We ran HSE06 on r2SCAN+rVV10 geometries on B1-phase GaN with Lu occupying 4.17% of cation sites (stress-free, one quasi-random Ga46Lu2N48 cell) (remark: this method missed its lab check) and found that its calculated electronic band gap (counting any defect levels) is 1.82 eV.
We ran HSE06 hybrid DFT on the complex formed by W substituting for Hf and F substituting for O in ordered Hf0.5Zr0.5O2 (Pc, no. 7) (an ordered alloy, in its lowest form at each charge) (remark: not checked against measurements) and found that its relaxation volume (charge state +1, electron reservoir at the VBM) is -2.0 Å3 and its relaxation volume of the defect with charge +1, electron chemical potential at the CBM is -0.2 Å3.
When the gas-phase reaction TiCp(NMe2)3 + H2 → TiH(NMe2)3 + CpH is calculated with transition-state theory on ωB97M-V//PBE0-D3(BJ) (remark: not checked against measurements), the decadic logarithm of the rate per molecule (s⁻¹) at T = 200 °C with 100 Pa of the co-reactant is -18.1, the decadic logarithm of the rate per molecule (s⁻¹) at T = 300 °C with 100 Pa of the co-reactant is -14.2 and the decadic logarithm of the rate per molecule (s⁻¹) at T = 400 °C with 100 Pa of the co-reactant is -11.5.
We ran transition-state theory on r2SCAN+rVV10 on the reaction Si-H + HF → Si-F + H2 of one molecule with one Si-H bond in a-Si:H (10% H, H12Si108 cell) (at one 1.49 Å bond picked as typical, with the attacked Si bonded to 2 H and 2 Si, and the leaving H to 1 Si) (remark: not checked against measurements; a learned potential made the glass; no tunnelling or back reaction) and found that its log10 of the pre-exponential factor in s⁻¹ at 25 °C, including the zero-point contribution is 14.5, its decadic logarithm of the rate coefficient in s⁻¹ for a molecule in the site neighbouring the bond at 400 °C is 6.3, its log10 of the pre-exponential factor in s⁻¹ at 400 °C, including the zero-point contribution is 13.7, its decadic logarithm of the rate coefficient in s⁻¹ for a molecule in the site neighbouring the bond at 900 °C is 9.2 and its log10 of the pre-exponential factor in s⁻¹ at 900 °C, including the zero-point contribution is 13.4.
We ran CCSD(T)//ωB97X-D3(BJ) on dissociative electron ionisation of an isolated FNO2 molecule giving neutral FNO, O⁺ and 2 outgoing electrons (remark: not checked against measurements) and found that its thermodynamic threshold energy at 0 K is 16.24 eV.
When a bilayer of PtSSe (S-Pt-Se from the bottom) on H-MoTe2 in AbA AcB stacking (sites lettered from the bottom, anions in capitals, strained to a common lattice) is calculated with HSE06-D3(BJ) on r2SCAN+rVV10 geometries (remark: not checked against measurements; sensitive to the layer spacing, which this method didn't relax), the ΔE relative to AbA BaC stacking is 167.87 meV per unit cell.
When tricarbonyl(trimethylenemethane)ruthenium adsorbed on a full inhibitor layer of butylamine (bound by BuNH2 → C4H10N* + ½ H2; 5.6 per nm²), less one molecule per cell, on bare TiN(100) (1.78 nm² cell) is calculated with r2SCAN+rVV10 (remark: not checked against measurements; its electronic state is in doubt), the adsorption energy of the intact molecule, negative when bound is -0.76 eV.
We ran r2SCAN+rVV10//rev-vdW-DF2 on the (100) surface of Mo5Si3 (I4/mcm) (outer planes as cut: Mo2Si2/Mo2/Si2/Mo2 at depths of 0.0/0.7/1.6/2.2 Å, axes: 9.7 × 9.7 × 4.9 Å) (remark: not checked against measurements) and found that its specific surface energy (at mid-range chemical potentials) is 3.47 J m-2.
When gaseous B(AsH3)⁺ (singlet, cation of: (arsine)boron) is calculated with ωB97X-D3(BJ), the ZPVE is 0.680 eV, the ω_min (harmonic) is 311 1/cm and the highest harmonic frequency is 2386 1/cm.
When a Ga atom (bonded to 5 O at 1.86 to 2.04 Å) in amorphous In-Ga oxide (In:Ga = 3:1) (defect-free, quenched sample 1) is calculated with r2SCAN with semicore states (remark: such values missed their lab check; a learned potential made the glass), the ⁷¹Ga quadrupole coupling constant (C_Q) is 11.4 MHz.
We ran optB88-vdW//r2SCAN+rVV10 on SiH3Cl adsorbed on Cl/Si(100)-(2×1) at one Cl per dimer atom (1.18 nm² cell) (remark: not checked against measurements) and found that its adsorption energy of the intact molecule, negative when bound is -0.27 eV.
When the gas-phase ion-pair formation e⁻ + SeMe(SiH3) → SeMe⁻ + SiH3⁺ + e⁻ is calculated with B2GP-PLYP-D3(BJ)//ωB97X-D3(BJ) (remark: not checked against measurements), the thermodynamic threshold energy at 0 K is 9.46 eV.
We ran r2SCAN+rVV10 on the reaction O-H* + HfCp2Me2 → O-Hf(C5H5)Me2* + CpH (HfCp2Me2 = bis(cyclopentadienyl)dimethylhafnium) on amorphous WO3 with 4.1 OH per nm² (a model of tungsten's native oxide) (1.46 nm² cell) (remark: an unconfirmed saddle; one patch of a glass that a learned potential made) and found that its Bader charge on the reacting O atom in the transition state is -0.99 e, its Bader charge on the reacting H atom in the transition state is 0.40 e and its Bader charge on the reacting Hf atom in the transition state is 2.17 e.
We ran scalar-relativistic CCSD(T) on a pair of neutral As and Br atoms in vacuum (lowest electronic state found, head-on collision, by centre-of-mass energy) (remark: not checked against measurements) and found that its distance of closest approach r0 at E = 1000 eV is 0.608 Å.
We ran ωB97M-V//ωB97X-D3(BJ) on the gas-phase dissociation VOBr2⁻ → VBr2⁻ + O (remark: not checked against measurements; unsure, as CCSD(T) disagrees) and found that its D(0 K) is 6.80 eV.
We ran DFT (PBEsol) on L12 YIn3 (remark: not checked against measurements) and found that its electron-phonon coupling strength λ is 0.481, its transport electron-phonon coupling constant λtr is 0.479 and its logarithmic average phonon frequency ω_log is 11.5 meV.
We ran PBE0-D3(BJ)//ωB97X-D3(BJ) on the gas-phase dissociative ionization e⁻ + Ga(allyl)Me2 → Ga(allyl)Me + CH3⁺ + 2 e⁻ (remark: not checked against measurements) and found that its thermodynamic threshold energy at 0 K is 13.06 eV.
When GaAs (F-43m) with Zn on 3.12% of the Ga sites (6.9×10²⁰ cm⁻³) (periodic array of neutral dopants, at the undoped r2SCAN lattice, no spin-orbit coupling) is calculated with r2SCAN meta-GGA (remark: the same calculation in HSE06 missed its lab check), the calculated bandgap shift upon doping, measured between the host-like band edges is -0.014 eV.
When the reaction [Ru(NH3)4(H2O)2]²⁺ + NH3 ⇌ [Ru(NH3)5(H2O)]²⁺ + H2O in aqueous solution is calculated with r2SCAN-D4/SMD//B3LYP-D4 with no outer waters (remark: the same calculation in ωB97M-V/SMD missed its lab check; the method's mean absolute error on like measurements is 8.8 log units), the log10 of the complex formation constant at 25 °C is 6.9.
When gaseous BH(NEtMe) (name: (ethylmethylamido)hydridoboron) is calculated with binary-encounter-Bethe (BEB) theory on Hartree-Fock orbitals with an ωB97M-V threshold (remark: not checked against measurements), the total EI cross section (50 eV) is 11.7 Å², the total EI cross section (70 eV) is 12.4 Å², the total EI cross section (100 eV) is 12.1 Å², the total EI cross section (200 eV) is 9.54 Å², the total EI cross section (500 eV) is 5.58 Å² and the total EI cross section (1000 eV) is 3.38 Å².
We ran HSE06 on r2SCAN geometries on an O atom (bonded to 4 In at 2.12 to 2.25 Å) in amorphous oxide of In and Ga in the atomic ratio 2:1 (defect-free, quenched sample 2) (remark: such values missed their lab check; a learned potential made the glass; the sign means little, as η is near 1) and found that its C_Q (e²qQ/h) of ¹⁷O is -1.95 MHz.
We ran PBE0-D3(BJ) on the gas-phase reaction GeH2(thf) → GeH2 + THF (thf: tetrahydrofuran) (remark: not checked against measurements) and found that its bond dissociation enthalpy (BDE) at 298 K is 75.7 kJ/mol and its reaction entropy change at 298 K, 1 bar is 134 J/(mol K).
When the reaction OH* + Si(nBu)(OH)3 → C4H11O3Si* + H2O (Si(nBu)(OH)3 = butyltrihydroxysilane) on amorphous SiO2 surface with an OH density of 4.1 nm⁻² (1.45 nm² cell, gas at 10 Pa) is calculated with transition-state theory on HSE06-D3(BJ)//r2SCAN+rVV10 (remark: r2SCAN+rVV10 missed its lab check on sticking probabilities; one patch of a glass that a learned potential made; the adsorbed and transition states count from slightly different forms of the surface; the reference surface relaxed to a lower form; the slab has a lower form; with estimated vibrations), the log10(net TOF / s⁻¹) at 150 °C, without competing reactions is -3.0, the log10(net TOF / s⁻¹) at 250 °C, without competing reactions is -2.5, the log10(net TOF / s⁻¹) at 350 °C, without competing reactions is -2.5 and the log10(net TOF / s⁻¹) at 450 °C, without competing reactions is -2.6.
When an O atom (neighbours Ga at 1.80 Å (which has 4 O), Ga at 1.81 Å (5 O), Ga at 1.89 Å (4 O); 2.72 Å from the defect) at an O vacancy (charge +1; the missing O was bonded to 3 Ga; nearest metals Ga at 1.7 Å, Ga at 1.9 Å, Ga at 2.4 Å, Ga at 3.3 Å and Ga at 3.6 Å) in amorphous-phase Ga2O3 is calculated with HSE06 on r2SCAN geometries (remark: not checked against measurements; a learned potential made the glass; this form is never the stable one in HSE06), the ¹⁷O isotropic hyperfine coupling constant is -62.5 MHz, the smallest-magnitude principal value of the ¹⁷O hyperfine tensor is -55.0 MHz, the intermediate-magnitude ¹⁷O A-tensor principal component is -55.1 MHz and the ¹⁷O hyperfine tensor eigenvalue of greatest magnitude is -77.2 MHz.